Q: What does HSE06-D3(BJ)//r²SCAN+rVV10 give for the reaction Cl* + H* → HCl(g) (recombinative desorption) with one atom from each of two neighbouring top atoms that aren't dimerised (SiH-Cl and SiH-H) on otherwise H-covered Si(001)-2×1 under +1.5% in-plane strain (periodic surface cell, 2.44 nm²) (remark: r2SCAN+rVV10 missed its lab check on barriers; a lower path may exist)?
A: The activation barrier is 2.22 eV and the reverse barrier (from the adsorbed products) is 1.43 eV.

Task: estimate the RPBE//r²SCAN+rVV10 result for the etch step (*O)3Hf(OH) + HCl(g) → (*O)3HfCl + H2O(g) (HCl replacing OH; Hf in place of the reacting Si atom) on hydroxylated (101) face of α-cristobalite (SiO2) bearing 4.9 Q³ silanols per nm² (supercell cross-section 1.63 nm²) (remark: r2SCAN+rVV10 missed its lab check on barriers; a higher saddle may lie on the way; the saddle covers only a later part of the step).
Answer: activation barrier (from the start of the path) 0.40 eV, transition-state energy (relative to the separated reactants) -0.56 eV and overall barrier (largest rise from any state to a later one, desorption included) 0.53 eV

Q: What does HSE06-D3(BJ)//r²SCAN+rVV10 give for the reaction Ru(chd)(CO)3 → Ru(chd)(CO)2* + CO (neutral ligand's displacement; chd = 1,3-cyclohexadiene) on β-Si3N4(0001) terminated with 6.0 NH2 and 6.0 NH groups per nm² (periodic surface cell, 1.50 nm²) (remark: not checked against measurements; a lower path may exist)?
A: The activation barrier (from the adsorbed state) is 1.58 eV, the transition-state energy (relative to the separated reactants) is 0.94 eV, the reverse barrier (from the adsorbed products) is 0.67 eV and the overall barrier (largest rise from any state to a later one, desorption included) is 1.58 eV.

Q: What does r²SCAN+rVV10 give for the reaction AcOH → C2H3O2* + H* (by C-H scission; AcOH = acetic acid) on bare Co(0001) slab (simulation cell cross-section 0.84 nm²) (remark: this method missed its lab check on barriers)?
A: The activation barrier (from the adsorbed state) is 0.87 eV and the transition-state energy (relative to the separated reactants) is 0.00 eV.

Q: What does RPBE//r²SCAN+rVV10 give for the reaction SnH2* → Sn* + H2(g) (elimination from an adsorbed fragment; the group's H leaves with one of its own H atoms) bridging the two atoms of one dimer (Ge and Ge) on Ge monolayer on Si(001)-(2×1), bare except at the reaction site (periodic surface cell, 2.36 nm²) (remark: not checked against measurements; the surface rearranged as it relaxed)?
A: The activation barrier (from the start of the path) is 0.78 eV and the reverse barrier (from the adsorbed products) is 0.97 eV.

Task: estimate the RPBE//r²SCAN+rVV10 result for the etch step CH2F2(g) → CH2F (on 1 Hf and 1 O) + F (on 1 Hf) (CH2F2 breaking its C-F bond) on amorphous HfO2 at zero adsorbate coverage (1.19 nm^2 surface supercell) (remark: not checked against measurements; one patch of a glass that a learned potential made).
Answer: activation barrier (from the adsorbed state) 0.89 eV, transition-state energy (relative to the separated reactants) 0.63 eV and reverse barrier 2.63 eV

Q: What does RPBE//r²SCAN+rVV10 give for the reaction HCOOH → CHO2* + H* (by C-H scission) on bare Ru(0001) slab (simulation cell cross-section 1.01 nm²) (remark: r2SCAN+rVV10 missed its lab check on barriers; a lower path may exist; the saddle may be that of another motion)?
A: The activation barrier (from the adsorbed state) is 0.62 eV and the transition-state energy (relative to the separated reactants) is 0.46 eV.

Task: estimate the HSE06-D3(BJ)//r²SCAN+rVV10 result for the reaction C2H4(g) → C2H4* (addition to dangling bonds; one C atom bonds to each site) at an atom of a step's edge and the lower terrace's nearest (bare C and bare Si) on otherwise hydrogen-covered (0001) face of 4H-SiC with bilayer steps (periodic surface cell, 2.62 nm²) (remark: r2SCAN+rVV10 missed its lab check on barriers).
Answer: activation barrier (from the adsorbed state) 0.08 eV, transition-state energy (relative to the separated reactants) -0.23 eV, reverse barrier 3.95 eV and overall barrier (largest rise from any state to a later one) 0.08 eV

Task: estimate the rev-vdW-DF2//r²SCAN+rVV10 result for the etch step *Ni + *Cl → NiCl(g) (the Ni is an adatom, and takes Cl from the terrace) on NiAl(110) with 1.1 Cl per nm² on its terrace (0.92 nm^2 surface supercell) (remark: not checked against measurements; another form of the site takes a further ligand with no barrier).
Answer: activation barrier 0.01 eV and reverse barrier (from the adsorbed products) 0.46 eV

Task: estimate the ωB97M-V//r²SCAN+rVV10 result for the reaction O-H* + Ru(tmm)(CO)3 → O-Ru(CO)3(tmm·H)* (Ru(tmm)(CO)3 = tricarbonyl(trimethylenemethane)ruthenium) on monoclinic ZrO2(-111), hydroxylated (4.5 bridging OH per nm²) (simulation cell cross-section 1.33 nm²) (remark: r2SCAN+rVV10 missed its lab check on barriers; a lower path may exist).
Answer: activation barrier (from the adsorbed state) 1.27 eV and transition-state energy (relative to the separated reactants) 0.44 eV

Q: What does rev-vdW-DF2//r²SCAN+rVV10 give for the reaction CF3C2H4SH → C3H4F3S* + H* (by S-H scission, on the surface's metal atoms) on bare TiN(100) (1.16 nm² cell) (remark: r2SCAN+rVV10 missed its lab check on barriers; a structure isn't fully relaxed)?
A: The activation barrier (from the adsorbed state) is 0.58 eV and the transition-state energy (relative to the separated reactants) is -0.23 eV.

Q: What does RPBE//r²SCAN+rVV10 give for the reaction O-H* + SiH2Cl2 → O-SiH2Cl* + HCl (first ligand exchange) on hydroxylated (0001) surface of α-Al2O3 with a bridging OH density of 15.3 nm⁻² (periodic surface cell, 1.37 nm²) (remark: r2SCAN+rVV10 missed its lab check on barriers)?
A: The activation barrier (from the adsorbed state) is 0.57 eV, the transition-state energy (relative to the separated reactants) is 1.04 eV, the reverse barrier (from the adsorbed state) is 0.16 eV and the overall barrier (largest rise from any state to a later one, desorption included) is 1.04 eV.